Computed values

O vacancy close to the Si(001)/Si4O5N2 interface (0.8 Å into the amorphous Si4O5N2 from interface 1, total charge 0, reaction: among the atoms of Si-Si + HF, a step that breaks F-H and forms Si-F and Si-H) was studied in r²SCAN + harmonic transition-state theory (remark: one path at one site in one model; a more direct path may be much lower; an end point may not be fully relaxed; may include a change elsewhere in the stack; more than one step, with one saddle converged; the path dips below its end; the products have a lower arrangement; only H's modes are counted; no tunnelling; not checked against measurements), where its hydrogen/deuterium rate ratio of the back reaction at 125 °C equals 1.2 and its hydrogen/deuterium rate ratio of the back reaction at 400 °C equals 1.3.